First-principles data

Crystal	Functional	Remark	Upper limit to log10 of the reaction efficiency k/k_coll at 100 °C (high-pressure limit)	Upper limit to log10 of the reaction efficiency k/k_coll at 200 °C (high-pressure limit)	Upper limit to log10 of the reaction efficiency k/k_coll at 300 °C (high-pressure limit)	Upper limit to log10 of the reaction efficiency k/k_coll at 400 °C (high-pressure limit)
TaH3F2 + AlH3 → TaH4F + AlH2F (gas-phase ligand exchange)	collision-limit rate theory on ωB97M-V//ωB97X-D3(BJ)	not checked against measurements; no saddle was found, and the real rate may be far lower; the pair may be trapped as a complex	-4.6	-3.3	-2.5	-1.9
Hf(CH3O)(CH3)3 + Al(CH3)3 → Hf(CH3)4 + Al(CH3O)(CH3)2 (gas-phase ligand exchange)	collision-limit rate theory on ωB97M-V//ωB97X-D3(BJ)	not checked against measurements; no saddle was found, and the real rate may be far lower	-7.9	-6.2	-5.1	-4.3
TiH2F2 + BH3 → TiH3F + BH2F (gas-phase ligand exchange)	collision-limit rate theory on ωB97M-V//ωB97X-D3(BJ)	not checked against measurements; no saddle was found, and the real rate may be far lower; the pair may be trapped as a complex	-10.9	-8.5	-7.0	-5.9
protolytic ligand substitution of ScBr3(g) with (CH3)2NNH2(g) that produces Sc(CH3N(CH3)NH)Br2(g) and releases HBr(g)	collision-limit rate theory on ωB97M-V//ωB97X-D3(BJ)	this method missed its lab check on rates; no saddle was found, and the real rate may be far lower; the pair may be trapped as a complex	-2.0	-1.8	-1.7	-1.6
the gas-phase protolysis TaH3I2 + H2 → TaH4I + HI	collision-limit rate theory on ωB97M-V//ωB97X-D3(BJ)	this method missed its lab check on rates; no saddle was found, and the real rate may be far lower	-23.2	-18.2	-14.9	-12.6
Ti(NH2)3Cl + NH3 → Ti(NH2)4 + HCl (gas-phase protonolysis)	collision-limit rate theory on ωB97M-V//ωB97X-D3(BJ)	this method missed its lab check on rates; no saddle was found, and the real rate may be far lower	-13.8	-10.8	-8.9	-7.5
In(NH2)2F + NH3 → In(NH2)3 + HF (gas-phase protonolysis)	collision-limit rate theory on ωB97M-V//ωB97X-D3(BJ)	this method missed its lab check on rates; no saddle was found, and the real rate may be far lower	-9.2	-7.3	-6.1	-5.2
gas-phase ligand exchange Mo((CH3)3CN)2Cl2 + BH3 → MoH((CH3)3CN)2Cl + BH2Cl	collision-limit rate theory on ωB97M-V//ωB97X-D3(BJ)	not checked against measurements; no saddle was found, and the real rate may be far lower; the pair may be trapped as a complex	-1.7	-1.2	-0.8	-0.6